{"formula": "MoO2Br2 on the (321) surface of molybdenum precovered with 16.2 boron atoms per nm²", "case": "1.11 nm² cell", "xc": "r2SCAN+rVV10//rev-vdW-DF2", "remark": "the same calculation in rev-vdW-DF2 missed its lab check on clean surfaces; it may split as it lands; an adsorbed state may be short-lived; the search may have missed a lower arrangement of the layer", "coverage-induced change in adsorption energy from the clean surface (positive if weaker) [eV]": 3.50}
{"formula": "CH2 adsorbed on Ru(0001) precovered with 1.9 chd per nm²", "case": "1.59 nm² cell, chd: 1,3-cyclohexadiene", "xc": "optB88-vdW//rev-vdW-DF2", "remark": "the same calculation in rev-vdW-DF2 missed its lab check on clean surfaces; the clean surface's cell may differ in width", "coverage-induced change in adsorption energy from the clean surface (positive if weaker) [eV]": 0.15}